DFT results

We ran r²SCAN on NiRhGa (P-3m1) and found that its energy of the cheapest swap of two unlike atoms is -0.11 eV.
We ran r²SCAN+rVV10 on tetragonal AgAlSnSe₄ (silver aluminum tin selenide) (I4̄) (elements: metals) and found that its energy of the cheapest swap of two unlike atoms is 0.21 eV.